Compound & Symmetry & Theory & Surface energy [J/m²] \\
\hline
Nb3W (114) surface & Cmme, no. 67 & r2SCAN & 2.5 \\
PbHgSe2 (11-20) surface & P3m1, no. 156 & r2SCAN+rVV10 & 0.4 \\